Computed values

Calculations on a neutral Te atom on Si's site in H-covered Si(001)-2×1, strained by −3.0% in its plane (2.22 nm² cell) with RPBE//r²SCAN+rVV10 (remark: r2SCAN+rVV10 missed its lab check) yield a segregation energy from layer 9 to the surface layer, negative if favorable of -0.74 eV, a segregation energy to the 2nd atomic layer from the 9th (negative = energetically favored) of -0.22 eV, a segregation energy from the ninth to the third atomic layer (between the dimer rows), negative if favourable of 0.10 eV, an energy change on moving the atom from the ninth to the fourth layer, between dimer rows of -0.03 eV, an E_seg(9→4), site below a dimer row, negative = favourable of 0.20 eV and an energy of the atom in the sixth layer relative to the ninth layer of 0.02 eV.